crystal; symmetry; theory; result
rhombohedral BaZr4Te8; R-3m, No. 166; DFT (PBEsol); "phonon-limited resistivity along the most conductive direction at room temperature 81.88 μΩ·cm; resistivity anisotropy ρ_max/ρ_min 19.90; resistivity due to phonon scattering at 77 K, calculated with Ziman's formula 26.07 μΩ·cm; phonon-limited (1/ρ)(dρ/dT) at room temperature 0.343 % per K; Drude relaxation time at room temperature 5.5 fs; unscreened plasma energy ħω_p calculated with the PBEsol functional 2.73 eV"
Sr2PtAs2; C2/m; DFT (PBEsol); "phonon-limited resistivity along the most conductive direction at room temperature 37.91 μΩ·cm; resistivity anisotropy ρ_max/ρ_min 19.15; resistivity due to phonon scattering at 77 K, calculated with Ziman's formula 19.56 μΩ·cm; phonon-limited (1/ρ)(dρ/dT) at room temperature 0.343 % per K; Drude relaxation time at room temperature 8.1 fs; unscreened plasma energy ħω_p calculated with the PBEsol functional 2.58 eV"
hexagonal BaMg3Zn2; P6/mmm, No. 191; r2SCAN meta-GGA; phonon-limited resistivity along the most conductive direction at room temperature 25.44 μΩ·cm
orthorhombic Mg5Ag; Amm2, No. 38; r2SCAN meta-GGA; phonon-limited resistivity along the most conductive direction at room temperature 4.97 μΩ·cm
CrB-type niobium monoboride; -; r2SCAN meta-GGA; phonon-limited resistivity along the most conductive direction at room temperature 8.37 μΩ·cm
trigonal TiV2C3; P-3m1, No. 164; DFT (PBEsol); "phonon-limited resistivity along the most conductive direction at room temperature 36.84 μΩ·cm; resistivity anisotropy ρ_max/ρ_min 1.02; resistivity due to phonon scattering at 77 K, calculated with Ziman's formula 2.53 μΩ·cm; phonon-limited (1/ρ)(dρ/dT) at room temperature 0.449 % per K; Drude relaxation time at room temperature 6.6 fs; unscreened plasma energy ħω_p calculated with the PBEsol functional 4.47 eV"
tetragonal Dy2Pd2In; P4/mbm, No. 127; r2SCAN meta-GGA; phonon-limited resistivity along the most conductive direction at room temperature 28.89 μΩ·cm
beta-nickel diarsenide; -; DFT (PBEsol); "phonon-limited resistivity along the most conductive direction at room temperature 14.59 μΩ·cm; resistivity anisotropy ρ_max/ρ_min 1.24; resistivity due to phonon scattering at 77 K, calculated with Ziman's formula 2.28 μΩ·cm; phonon-limited (1/ρ)(dρ/dT) at room temperature 0.371 % per K; Drude relaxation time at room temperature 15.2 fs; unscreened plasma energy ħω_p calculated with the PBEsol functional 4.49 eV"
orthorhombic LiCaNi2Ge2; Pmn21, No. 31; r2SCAN meta-GGA; "phonon-limited resistivity along the most conductive direction at room temperature 18.02 μΩ·cm; resistivity anisotropy ρ_max/ρ_min 2.55; electrical resistivity due to phonon scattering at 77 K, calculated with Ziman's formula and the r2SCAN functional 3.60 μΩ·cm; phonon-limited temperature coefficient of resistivity α (r2SCAN, 300 K) 0.370 % per K; Drude mean free time of electrons at room temperature from the r2SCAN functional 19.2 fs; unscreened plasma frequency ω_p from the r²SCAN functional 3.19 eV"
hexagonal Nb5N6; P63/mcm, No. 193; r2SCAN meta-GGA; phonon-limited resistivity along the most conductive direction at room temperature 142.91 μΩ·cm
hexagonal SrCu; P63/mmc, No. 194; r2SCAN meta-GGA; phonon-limited resistivity along the most conductive direction at room temperature 11.55 μΩ·cm
Nb4SiC3 MAX phase; -; r2SCAN meta-GGA; phonon-limited resistivity along the most conductive direction at room temperature 36.76 μΩ·cm